According to r²SCAN, As at infinite dilution in Sc₅Si₃ (space group P6₃/mcm) (remark: it replaces Si; with a chemical potential of -2.16 eV for the replaced atom) has a heat of solution from its element of -3.45 eV. At the r²SCAN with HSE06 band edges level, V on Zn's site in kesterite Ag2ZnGeS4 (space group I-4) (in the growth that favours it most) shows a formation energy with Fermi level at valence band top (charge +3) of -0.06 eV, a formation energy with Fermi level at valence band top (charge +2) of -0.57 eV, a formation energy with Fermi level at valence band top (charge +1) of -0.45 eV, a formation energy with Fermi level at valence band top (charge 0) of 1.04 eV, a formation energy with Fermi level at valence band top (charge -1) of 3.47 eV and a formation energy with Fermi level at valence band top (charge -2) of 6.04 eV. According to r²SCAN, a (100) slab of Hg₂P₃Cl (space group C2/c) (Hg-terminated, with P beneath) has a surface energy of 0.49 J/m2. At the r²SCAN level, a (110) slab of stannite-type SnHgCu₂Se₄ (HgSnSe₂-terminated, with Cu₂Se₂ beneath) shows a work function of 5.22 eV. According to r²SCAN, the (010) surface of Ti3CO2 (space group Fddd) (ending in Ti over TiCO2) has a tensile surface stress averaged over directions of 4.0 N/m. According to r²SCAN with HSE06 band edges, antisite Zn on the Ga sublattice (Zn_Ga) in Ga₂ZnO₄ (space group Imma) (site 4e at 0 0.25 0.63) (remark: further charges may be stable) has a transition level above valence band (0/-1) of 0.87 eV and a transition level below conduction band (0/-1) of 2.49 eV. At the DD-RSH-CAM level, antisite Sb on the Ga sublattice (Sb_Ga) in ordered GaSb₀.₁₂₅As₀.₈₇₅ (space group F-43m) (site 16e at 0.62 0.62 0.62) (remark: further charges may be stable) shows a zero phonon line (hole capture at charge +1) of 0.57 eV, a relaxation energy (hole capture at charge +1) of 0.19 eV, a mean phonon energy (hole capture at charge +1) of 22 meV, a lower bound on the Huang Rhys factor (hole capture at charge +1) of 8.7, a classical barrier to nonradiative capture (hole capture at charge +1) of 0.18 eV and an emission peak if radiative (hole capture at charge +1) of 0.37 eV. According to r²SCAN, the random-alloy phase of Y₀.₁₂₅Gd₀.₈₇₅NbO₄ (space group C2/c) has a mean nearest neighbour distances (Gd–O) of 2.39 Å and a mean nearest neighbour distances (Y–O) of 2.37 Å. According to DD-RSH-CAM, interstitial Na (Naᵢ) in tetragonal ZrO₂ (remark: further charges may be stable) has an emission width at 300 K (hole capture at charge 0) of 0.65 eV. At the r²SCAN with HSE06 band edges level, the Ir vacancy (V_Ir) in GeIrSe (space group P2₁) (site 2a at 0.28 0.64 0.04, in the growth that favours it most) shows a formation energy with Fermi level at valence band top (charge -1) of 3.87 eV, a formation energy with Fermi level at valence band top (charge -2) of 5.28 eV and a formation energy with Fermi level at valence band top (charge -3) of 6.83 eV. At the r²SCAN level, the (001) surface of ZrNb2C2 (space group Immm) (ending in half a plane of Zr over C) shows a surface energy of 2.72 J/m2. At the r²SCAN with HSE06 band edges level, the P vacancy (V_P) in BaSi₂P₂ (space group P4₂mc) shows a transition level above valence band (+1/0) of 0.57 eV, a transition level below conduction band (+1/0) of 0.77 eV, a transition level above valence band (0/-1) of 0.86 eV and a transition level below conduction band (0/-1) of 0.48 eV.